First-principles data

rev-vdW-DF2 predicts that the SiI3N(C(CH3)(NCH3))(CH3) adsorbate on Si-terminated NiSi2(111) (remark: this method missed its lab check; a lower, chelated state may have been missed) has an adsorbate binding energy (negative = attractive) of -0.67 eV and a ΔE_f (references: CH4(g), NH3(g), SiH4(g), HI(g), H2(g)) of 1.16 eV. r2SCAN predicts that Al on W's site in a stack of monoclinic HfO2(010) between W(110) electrodes (electrode termination layer at interface 1, bonded to 2 O and 8 W atoms, sheet density 9.4×10¹³/cm²) (remark: one site in one model; includes another atom's leaving its site) has a minimum bond length at the Al atom (Al–O bond) of 1.97 Å and a Bader partial charge of Al of 1.56 e. transition-state theory on optB88-vdW//r2SCAN+rVV10 predicts that the reaction O-H* + B2H6 → O-BH2* + BH3* + H2 (with further changes of bonds) on methylated amorphous SiO2 with 2.8 × 10¹⁴ Si-CH3/cm² and 1.4 × 10¹⁴ OH/cm² (SiOCH model) (1.45 nm² surface unit cell, gas-phase pressure of 10 Pa) (remark: r2SCAN+rVV10 missed its lab check on sticking probabilities; one patch of a glass that a learned potential made; other bonds change too; the slab may have a lower form) has an Arrhenius activation energy of the reaction from the adsorbed state at 250 °C of 1.15 eV, a base-10 logarithm of the unimolecular rate constant from the adsorbed state in s⁻¹ at 250 °C of 0.6, a log10 of the backward rate constant (s⁻¹) at 250 °C of 2.6 and a log10 of the reactive uptake coefficient at 250 °C of -9.9. HSE06 predicts that an N vacancy near the interface of Si3N4 on the polar faces of Al0.25Ga0.75N (0.8 Å into the Al0.25Ga0.75N from interface 2, the N face, (000-1), of Al0.25Ga0.75N against Si3N4, at a site bonded to 3 Ga + 1 Si) (remark: one site in one model; this method missed its lab check) has an ε(+3/+1) − E_VBM, Al0.25Ga0.75N of 0.74 eV, a CTL (+3/+1) depth below the Al0.25Ga0.75N CBM of 2.98 eV, a +3/+1 CTL referenced to the VBM of amorphous Si3N4 of 0.26 eV, a (+3/+1) charge transition level below the CBM of amorphous Si3N4 of 4.18 eV, an ε(+1/0) − E_VBM, Al0.25Ga0.75N of 2.86 eV and a CTL (+1/0) depth below the Al0.25Ga0.75N CBM of 0.86 eV. r2SCAN+rVV10//rev-vdW-DF2 gives the reaction Ir(cod)(Cp)* + O* → Ir(cyclo[CCH2CH2CHCHCH2CH2CH])(Cp)* + OH* on Ir(111) (cod: 1,5-cyclooctadiene) (remark: this method puts whole depositions too far uphill) a reaction energy with each species adsorbed separately of -2.71 eV. PBEsol on r2SCAN geometries gives the I2 stacking fault on (0001) in Os (P63/mmc) (under 2% compressive biaxial strain in the plane) (remark: not checked against measurements) a planar fault energy of 674 mJ/m². scalar-relativistic PBE0 predicts that an isolated pair of neutral C and Te atoms (lowest electronic state found, head-on collision, by centre-of-mass energy) (remark: not checked against measurements) has an internuclear separation at closest approach for E = 1000 eV of 0.4336 Å and an internuclear separation at closest approach for E = 3000 eV of 0.2745 Å. PBE0-D3(BJ) gives the gas-phase reaction Ca(NEt2)2 → CaH(NEt2) + EtN=CHMe (remark: not checked against measurements) a 298 K reaction enthalpy of 167.4 kJ mol⁻¹ and a ΔrS(298 K, 1 bar) of 194 J/(mol K). CCSD(T)//ωB97X-D3(BJ) predicts that the gas-phase reaction e + RuOBr → RuO + Br⁺ + 2e (remark: not checked against measurements; some of this molecule's thresholds have a large triples correction; a ground state's spin is unsure) has a minimum energy thermochemically required for the reaction at 0 K of 14.76 eV. PBEsol gives t-phase Hf0.5Zr0.5O2 (P42/nmc) with 6.25% Sr (cation-site basis) and 3.12% compensating O vacancies (O-site basis) (Hf15Zr15Sr2O62 SQS supercell, one configuration, matched to the polar phase's (111) plane at -2% biaxial strain, own lowest-energy orientation) (remark: not checked against measurements; the tetragonal cell is distorted, and is tetragonal only on average) a mean optical dielectric constant of 5.19. rev-vdW-DF2//r2SCAN+rVV10 gives the reaction PhPO3H2 → C6H6O3P* + H* (by C-H scission; PhPO3H2 = phenylphosphonic acid) on clean ruthenium (0001) surface (surface cell area 1.01 nm²) (remark: r2SCAN+rVV10 missed its lab check on barriers) an E_a from the adsorbed state of 0.80 eV and an E_TS relative to the separated reactants of -2.50 eV. LAK on r2SCAN geometries gives an In atom (neighbours O at 2.10, 2.11, 2.13, 2.19, 2.25 and 2.29 Å; nearest metal Ga at 3.07 Å; 4.93 Å from the defect) at an O vacancy (charge +1; the missing O was bonded to 1 In, 1 Ga and 1 Zn; nearest metals Ga at 1.9 Å, Zn at 2.5 Å, In at 2.6 Å, In at 3.1 Å and Ga at 3.4 Å) in a-InGaZnO (In:Ga:Zn = 3:2:1) (remark: a learned potential made the glass; it may ionize in a larger cell; this form is never the stable one in HSE06) an atomic s spin population ρ_s in the PAW sphere of 0.002 electrons, a l = 1 projected spin population in the atom's PAW augmentation sphere of 0.001 electrons and a d contribution to the atomic spin moment inside the PAW sphere of 0.000 electrons. r2SCAN on r2SCAN+rVV10 geometries predicts that one Kr atom in hydrogenated amorphous carbon (a-C:H, 36 at.% H, C96H54 cell) (energetically preferred site in one glass model, centered 2.79 Å from the nearest atom of the unperturbed network, closest approach Kr–H at 2.81 Å) (remark: not checked against measurements; the glass is a bond-switching model) has a solution energy (relative to the free gas, negative if bound) of -0.04 eV. transition-state theory on HSE06-D3(BJ)//r2SCAN+rVV10 gives the reaction O-H* + O-Mg(C5H5)* → (O)2Mg* + CpH (later ligand exchange; following O-H* + MgCp2 → O-Mg(C5H5)* + CpH; the grafted Mg is bonded to one O and one OH of the surface) on amorphous InGaZnO4 with a surface OH concentration of 6.9 per nm² (1.16 nm² supercell) (remark: r2SCAN+rVV10 missed its lab check on barriers; may be largely strain; one patch of a glass that a learned potential made; the products lie above the transition state) a lg(k/s⁻¹) at 100 °C of 3.6, a lg(k/s⁻¹) at 200 °C of 5.4, a lg(k/s⁻¹) at 300 °C of 6.7 and a lg(k/s⁻¹) at 400 °C of 7.5. ωB97X-D3(BJ) gives gaseous SiCl2(NCO) (name: dichloro(isocyanato)silicon) a net atomic charge of silicon in the Hirshfeld scheme of 0.37 e, a Hirshfeld partial charge on each chlorine atom of -0.10 e, a Hirshfeld charge on the isocyanato ligand of -0.17 e, a Hirshfeld N_α − N_β for the Si atom of 0.67, a spin population (Hirshfeld) of each chlorine atom of 0.11 and a Hirshfeld spin population on the isocyanato ligand of 0.11. rev-vdW-DF2 gives cyclo[CCCHCHCH]* on Al-terminated Al3Ta(110) a minimum adsorbate–surface C–Al distance of 2.03 Å, a minimum adsorbate–surface C–Ta distance of 2.53 Å, a max. C-C bond length (adsorbate) of 1.48 Å and an adsorbate C–H bond length of 1.09 Å. r2SCAN+rVV10 gives polar orthorhombic Hf0.5Zr0.5O2 (space group 29) with a cation-site Ce fraction of 12.5% (zero stress, one Hf14Zr14Ce4O64 special quasirandom structure (SQS)) an effective coordination number of cerium of 6.7, a mean bond length at Ce sites of 2.269 Å, an effective coordination number of hafnium of 6.8, a mean bond length at Hf sites of 2.137 Å, an effective coordination number of zirconium of 6.7 and a mean bond length at Zr sites of 2.148 Å. PBEsol on r2SCAN geometries predicts that vacancy-assisted ruthenium migration in Nb4N3 (I4/mmm) (on the Nb sublattice, in a pair with one Nb vacancy) (remark: not checked against measurements) has a solute–vacancy binding energy (positive = attractive) of 0.10 eV. LAK on r2SCAN geometries gives heavily tin-doped β-Ga2O3 (C2/m) with dopants occupying 4.17% of the gallium sites (1.6×10²¹ atoms/cm³) (periodic neutral impurity centers of C_1h symmetry, 6 O in the first coordination shell, pristine r2SCAN lattice vectors, non-SOC calculation) (remark: the same calculation in HSE06 missed its lab check) a computed doping-induced change in the separation of the host-like conduction and valence band edges of -0.071 eV. r2SCAN predicts that polar orthorhombic (Pca21) HfO2 with 6.25% Si on the cation sites, the dopants filling adjacent cation planes in turn, normal to the b axis (relaxed lattice, Hf30Si2O64 simulation cell) (remark: not checked against measurements; the polar phase is strongly distorted; uncertain, as one strain is very soft) has a Hill-averaged bulk modulus of 193 GPa and a G_H of 70 GPa. CCSD(T)//PBE0-D3(BJ) gives the gas-phase reaction IrCp(CO)(thf) → IrCp(CO) + THF (thf: tetrahydrofuran) (remark: not checked against measurements; a ground state's spin is unsure) a ΔH_diss(298 K) of the bond of 117.6 kJ mol⁻¹. r2SCAN+rVV10 predicts that polar o-Hf0.5Zr0.5O2 with 6.25% of the cations replaced by Er and 1.56% of the O sites left vacant as compensation ((111) growth plane, -2% biaxial strain, disorder represented by a single quasi-random Hf15Zr15Er2O63 supercell) (remark: not checked against measurements) has an ε_r^S (static, mean) of 21.9, a static relative permittivity ε_r along the film normal at constant strain of 22.6, a mean optical dielectric constant of 4.83, an ε_11^S (static, a = long axis) of 18.9, a b-axis static k value at fixed strain of 22.7 and an ε_33^S (static, polar axis c) of 24.2. PBEsol on rescaled r2SCAN geometries gives a free-standing (110) slab, 0.22 nm thick, of W (wolfram) (Im-3m) (1 ML, T = 300 K, I ∥ [001]) (remark: not checked against measurements) a ballistic conductance per width G/W at -0.2 eV relative to the Fermi level of 9.70 G₀/nm, a ballistic conductance per width G/W at -0.1 eV relative to the Fermi level of 10.0 G₀/nm, a ballistic conductance per width G/W at +0.1 eV relative to the Fermi level of 9.71 G₀/nm and a ballistic conductance per width G/W at +0.2 eV relative to the Fermi level of 9.69 G₀/nm. CCSD(T)//ωB97X-D3(BJ) gives the gas-phase ion-pair formation e⁻ + BMe(OH) → B(OH)⁺ + CH3⁻ + e⁻ (remark: not checked against measurements) a minimum energy thermochemically required for the reaction at 0 K of 11.96 eV.